Within r2SCAN on HSE06 geometries, Ca on the Al site paired with Ga on the Al site in wurtzite AlN in P6_3mc (charge 0, spin 1/2, about C1 symmetry, nucleus: Al with 4 N at 1.87 to 1.90 Å, 4.51 Å from the atom with the most spin) is found to have a ²⁷Al nuclear quadrupole coupling constant (NQCC) of -2.29 MHz and an atomic spin population (Voronoi partitioning) of 0.005 electrons.
Within DD-PBE0 on HSE06 geometries, Ni on the Al site in sapphire (Al2O3) (charge -1, spin 1, about C3 symmetry, nucleus: Al with 6 O at 1.83 to 2.01 Å, 2.76 Å from the atom with the most spin, mean of 3 alike) is found to have a ²⁷Al nuclear quadrupole coupling constant (NQCC) of 1.73 MHz and an atomic spin population (Voronoi partitioning) of -0.001 electrons.